Simulation summary

1. gas-phase dissociative ionization e⁻ + SiCl3(OtBu) → SiCl3 + OtBu⁺ (rearranged) + 2 e⁻: r2SCAN-D4//ωB97X-D3(BJ) (remark: not checked against measurements) thermochemical reaction threshold ΔE(0 K) 10.68 eV
2. borophosphosilicate glass with three B and two P to 14 Si (modelled as Si28B6P4O75), one Cl2 molecule: PBE0-D3(BJ) on r2SCAN+rVV10 geometries (remark: not checked against measurements; the glass is a bond-switching model) E$_{sol}$ (most stable site, vs. free gas, < 0 if bound, median of 5 cells) -0.38 eV
3. single Sr atom on suspended graphene with a one-ring pore (six C atoms removed) and O substituted at its 6 rim sites: HSE06+rVV10 on r2SCAN+rVV10 geometries (remark: the same calculation in r2SCAN+rVV10 missed its lab check) E$_{bind}$ at the most favourable binding site, free-atom reference, positive when bound 2.06 eV, energy relative to an adatom on the pristine sheet at its deepest site -1.04 eV
4. gas-phase dissociation TaF5(SMe2) → TaF4(SMe2) + F: r2SCAN-D4//ωB97X-D3(BJ) (remark: not checked against measurements) energy required to break the bond at T = 0 K 6.32 eV
5. MnCl2(10-14), reaction Mn(CH3)* + Cl* → Mn vacancy + MnCl(CH3)(g) at a top Mn atom (originally bonded to 5 Cl), 1.58 nm² cell: rev-vdW-DF2//r2SCAN+rVV10 (remark: not checked against measurements) etch product desorption energy 1.75 eV
6. loss of neutral NH$_{2}$ from WCl$_{3}$(NH$_{2}$)⁻ to form WCl$_{3}$⁻ in the gas phase: ωB97M-V//ωB97X-D3(BJ) (remark: not checked against measurements) ΔE$_{diss}$(0 K) 3.76 eV
7. Al(NMe2)3 adsorbed on Si(100)-(2×1), with one Cl on each dimer atom, adsorbed as the whole molecule, 0.85 per square nanometre: HSE06-D3//r2SCAN+rVV10 (remark: not checked against measurements; the gap nearly closes, so it's sensitive to the cell and method; counts from the monomer, though the vapour can be largely dimers; at best metastable, as a reacted form is lower in r2SCAN+rVV10) ΔE$_{ads}$ (negative means binding) -0.61 eV
8. monoclinic hafnium oxide, V$_{\mathrm{O}}$–Zr$_{\mathrm{Hf}}$ pair, on O bonded to 4 Hf at 2.20 Å on average, magnetization 1 μB per cell at charge -1 and 0 μB per cell at charge -2: r2SCAN + one-dimensional multiphonon theory with HSE06 coupling (remark: the spin is unsure; one charge would lose its carrier to a band; such values missed their lab check badly, and real capture can be far faster) σ$_{n}$ (direct multiphonon, 300 K, q = -1) 2.3e-20 cm²
9. gaseous POBr3, name: tribromooxophosphorus: binary-encounter-Bethe (BEB) theory on Hartree-Fock orbitals with an ωB97M-V threshold (remark: not checked against measurements) Maxwellian electron-impact ionization rate coefficient at T$_{e}$ = 2 eV 2.3e-16 m³/s, Maxwellian electron-impact ionization rate coefficient at T$_{e}$ = 3 eV 2.4e-15 m³/s, Maxwellian electron-impact ionization rate coefficient at T$_{e}$ = 5 eV 1.8e-14 m³/s, Maxwellian electron-impact ionization rate coefficient at T$_{e}$ = 10 eV 9.7e-14 m³/s
10. pristine (0001) facet of β-phase Si$_{3}$N$_{4}$, C atom (bonded to 3 H and Al, and to Si of the surface) of intact adsorbed AlMe2Cl, surface coverage 0.67 nm⁻²: PBEsol ΔSCF on r2SCAN+rVV10 geometries (remark: its lab check passed, but had no case like this; the surface is metastable, as it has a lower form; at best metastable, as a reacted form is lower) C 1s core-electron binding energy (CEBE) from the adsorbate-free substrate's vacuum level on a scale anchored to one measured line 291.15 eV
11. W(110) surface reaction step WCl$_{6}$(s) + SiH$_{3}$(s) → WCl$_{5}$(s) + SiH$_{3}$Cl(s), with (s) denoting an adsorbed surface species: RPBE//rev-vdW-DF2 (remark: close to its periodic image, so may depend on the cell's size; only an estimate, as no saddle converged; further bonds break past the saddle) transition-state energy relative to the separately adsorbed reactants 0.63 eV
12. gaseous SiH2Me2: PBE0-D3(BJ) d(Si-H), centre to ligand 1.491 angstrom, d(Si-C), centre to ligand 1.871 angstrom, IAO partial charge of the central Si atom 0.84 e, atoms-in-molecules (AIM) charge of the central Si atom 2.77 e
13. RhGe (Pnma), r2SCAN structure, axes b < a < c: r²SCAN Sharvin conductance per unit area through the (111) plane 0.656 ×10¹⁵ S/m²
14. beta-Ga2O3 (C2/m), Ta on Ga's site, octahedral Ga site, charge +2, no free-carrier scattering, averaged over directions: HSE06 (partly with r2SCAN force constants) + T-matrix and Boltzmann transport (remark: the same calculation in r2SCAN missed its lab check on dopants that give free carriers; the defect's scattering is probably a little low) critical defect concentration for a 10% drop in κ$_{L}$ at 300 K 2.7e+19 cm^-3, critical defect concentration for a 50% drop in κ$_{L}$ at 300 K 5.3e+20 cm^-3
15. gas-phase dissociation Ru(allyl)Br → Ru(allyl) + Br: ωB97M-V//ωB97X-D3(BJ) (remark: not checked against measurements) energy required to break the bond at T = 0 K 3.49 eV
16. baddeleyite (zirconia), Mg$_{\mathrm{Zr}}$ defect, q = 0: r²SCAN net atomic charge from Bader analysis for one O atom 2.4 Å from the center of the defect -1.36 e, net atomic charge from Bader analysis for one Zr atom 3.2 Å from the center of the defect 2.66 e, average Bader charge of 2 Zr atoms 3.4 Å from the defect center 2.66 e, average Bader charge of 2 Zr atoms 3.5 Å from the defect center 2.67 e, net atomic charge from Bader analysis for one O atom 3.5 Å from the center of the defect -1.30 e, net atomic charge from Bader analysis for one Zr atom 3.6 Å from the center of the defect 2.66 e
17. aqueous [Ga(C2H3N3)(H2O)5]³⁺, octahedral, singlet, ligand bound by 1 ring N, protonated at ring N; ligand, in any protonation state: 1,2,3-triazole: B3LYP-D4/C-PCM with 12 explicit outer waters d$_{av}$(Ga–N_ring) 2.046 angstrom, average Ga–O distance to the coordinated water molecules 2.007 angstrom, H-bond count with outer waters (solute as donor) 10, number of HOH···solute hydrogen bonds from the outer waters 0.00
18. a-In$_{2}$O$_{3}$, O atom (bonded to 3 In; 3.05 Å from the defect) at an O vacancy (charge +2; the missing O was bonded to 3 In; nearest metals In at 2.5 Å, In at 2.9 Å, In at 3.2 Å, In at 3.6 Å and In at 3.8 Å): LAK on r2SCAN geometries (remark: such values missed their lab check; a learned potential made the glass; includes a lasting rearrangement of the glass) ¹⁷O quadrupole coupling constant (C_Q) 3.35 MHz
19. wurtzite GaN containing 8.33 at.% scandium relative to total cations, (0001) film, in-plane biaxial strain -3%, a single quasi-random Ga$_{44}$Sc$_{4}$N$_{48}$ configuration: LDA (remark: not checked against measurements) static dielectric tensor component ε$_{11}$ = ε$_{22}$ at constant strain (3 ∥ c) 9.46, static relative permittivity ε$_{r}$ along c at constant strain 10.72
20. a-SiO$_{2}$ with an OH site density of 4.1 sites/nm², reaction O-H* + HfCp2Cl2 → O-Hf(C5H5)2Cl* + HCl (HfCp2Cl2 = dichlorobis(cyclopentadienyl)hafnium), simulation cell cross-section 1.45 nm²: HSE06-D3(BJ)//r2SCAN+rVV10 (remark: r2SCAN+rVV10 missed its lab check on barriers; a lower path may exist; one patch of a glass that a learned potential made; the adsorbed and transition states count from slightly different forms of the surface; the slab has a lower form) activation energy E$_{a}$ referenced to the adsorbed state 1.04 eV
21. Al3Ta (I4/mmm), Ta vacancy, D022 structure: RPBE + dilute-defect thermodynamics with r2SCAN vibrations (remark: the same calculation in r2SCAN missed its lab check on diffusion in compounds) log₁₀ of the thermal-equilibrium defect concentration per lattice site at 400 °C at exact stoichiometry -8.1, log₁₀ of the thermal-equilibrium defect concentration per lattice site at 400 °C for an 0.2 at.% Al excess -2.6, log₁₀ of the thermal-equilibrium defect concentration per lattice site at 400 °C for an 0.2 at.% Ta excess -12.3
22. gas-phase reaction SiH2(NMe2)2 + H2O → SiH2(NMe2)(OH) + HNMe2: PBE0-D3(BJ) (remark: not checked against measurements; the barrier from the reactants' complex may be much higher) ΔH^‡ at 298 K for one step, referenced to isolated reactants 54.5 kJ mol⁻¹, activation entropy at 298 K and 1 bar for a single step, relative to separated reactants -161 J/(mol K)
23. amorphous In-Zn mixed oxide with a molar In-to-Zn ratio of 1:5, O atom (bonded to 1 In and 3 Zn at 1.88 to 2.19 Å), non-defective cell, melt-quench realization 1: r2SCAN with semicore states (remark: such values missed their lab check; a learned potential made the glass) ¹⁷O quadrupole coupling constant (C_Q) -3.04 MHz
24. the reaction CHNH* → CNH* + H* on Ru(10-15): optB88-vdW//rev-vdW-DF2 (remark: not checked against measurements) Δ$_{r}$E for separately adsorbed species -0.62 eV